DFT results

When Na2LiScBr6 (space group R3) is calculated with r²SCAN+rVV10, the electron mass (in the ab plane) is 9.0 m_e and the electron mass (along c) is 15 m_e. When gaudefroyite (Ca4Mn3O3(BO3)3(CO3)) is calculated with r²SCAN+U, the electron mass (in the ab plane) is 7.4 m_e and the electron mass (along c) is 2.0 m_e. When KZnInBr4 (space group P2_1/m) is calculated with r²SCAN+rVV10, the electron mass (at 5° from [10−1]) is 0.53 m_e, the electron mass (along b) is 0.71 m_e and the electron mass (at 10° from [101]) is 1.4 m_e. When Y2MgIrO6 (space group P2_1/c) is calculated with r²SCAN, the electron mass (along b) is 4.5 m_e and the electron mass (at 10° from c) is 46 m_e. We ran r²SCAN on ordered Cs0.5Li0.5LaO2 (space group Cmcm) and found that its electron mass (along a) is 0.49 m_e, its electron mass (along b) is 1.1 m_e and its electron mass (along c) is 1.6 m_e. When FrGdTe4 (space group P4/nbm) is calculated with r²SCAN+rVV10, the electron mass (in the ab plane) is 0.53 m_e and the electron mass (along c) is 4.0 m_e. When SrPdWO6 (space group P312) is calculated with r²SCAN, the electron mass (in the ab plane) is 2.5 m_e and the electron mass (along c) is 8.9 m_e. We ran r²SCAN+U on CuCrF5 (space group C2/m) and found that its electron mass (along b) is 1.2 m_e and its electron mass (at 2° from a) is 25 m_e. We ran r²SCAN on RbKZnSn (space group P2_1/m) and found that its electron mass (along b) is 0.60 m_e, its electron mass (at 9° from [10−1]) is 0.82 m_e and its electron mass (at 14° from [101]) is 1.7 m_e. We ran r²SCAN+U on CaGe2VO7 (space group C2) and found that its electron mass (at 9° from the normal to the ab plane) is 5.5 m_e, its electron mass (along b) is 12 m_e and its electron mass (at 9° from a) is 14 m_e. When Rb2LaPuTe4 (space group P2/m) is calculated with r²SCAN+rVV10, the electron mass (along b) is 3.1 m_e. When RbTl2VBr6 (space group R-3) is calculated with r²SCAN+U+rVV10, the electron mass (in the ab plane) is 9.8 m_e and the electron mass (along c) is 3.4 m_e. When EuZnAsF (space group P4/nmm) is calculated with r²SCAN, the electron mass (in the ab plane) is 0.40 m_e and the electron mass (along c) is 2.6 m_e. When Sr2V3O9 (space group Cc) is calculated with r²SCAN+U, the electron mass (along [101]) is 1.2 m_e. When RbNa2Ag3As2 (space group R-3m) is calculated with r²SCAN+rVV10, the electron mass (in the ab plane) is 0.15 m_e and the electron mass (along c) is 2.3 m_e. We ran r²SCAN on Bi2InO4Cl (space group P4/mmm) and found that its electron mass (in the ab plane) is 0.24 m_e and its electron mass (along c) is 0.44 m_e.